Calculations on TaFeRuPt [Pmmm] with DFT-r2SCAN yield an interband ε2 (0.5 eV) of 25, an interband ε2 (0.75 eV) of 25, an interband ε2 (1 eV) of 27, an interband ε2 (1.25 eV) of 26, an interband ε2 (1.5 eV) of 28 and an interband ε2 (2 eV) of 34.
Calculations on Ni5PtSn2 [I4/mmm] with DFT-r2SCAN yield an interband ε2 (3 eV) of 10 and an interband ε2 (5 eV) of 8.2.
With DFT-r2SCAN, we obtain for AlIn8La2 [P4/mmm] an interband ε2 (3 eV) of 9.9 and an interband ε2 (5 eV) of 5.7.
Calculations on C2Ge2Ta3V [P3m1] with DFT-r2SCAN yield an interband ε2 (0.5 eV) of 42, an interband ε2 (0.75 eV) of 50, an interband ε2 (1 eV) of 42, an interband ε2 (1.25 eV) of 41, an interband ε2 (1.5 eV) of 29 and an interband ε2 (2 eV) of 17.
With DFT-r2SCAN, we obtain for Y6Al2CO [Fm-3m] an interband ε2 (3 eV) of 11 and an interband ε2 (5 eV) of 5.7.
Calculations on Ru4Sc3Zr [R-3m] with DFT-r2SCAN yield an interband ε2 (3 eV) of 14 and an interband ε2 (5 eV) of 11.
Calculations on BCCoY [P4/nmm] with DFT-r2SCAN yield an interband ε2 (0.5 eV) of 33, an interband ε2 (0.75 eV) of 25, an interband ε2 (1 eV) of 30, an interband ε2 (1.25 eV) of 27, an interband ε2 (1.5 eV) of 21 and an interband ε2 (2 eV) of 14.
Calculations on Ag3Au4Pt2 [C2/m] with DFT-r2SCAN yield an interband ε2 (3 eV) of 9.6 and an interband ε2 (5 eV) of 5.1.